Computed values

We ran RPBE on TiMoN [P3m1] and found that its N(E) within ~0.2 eV of E_F is 0.440 states/eV per atom and its Fermi velocity averaged over the Fermi surface is 4.633 10⁵ m/s.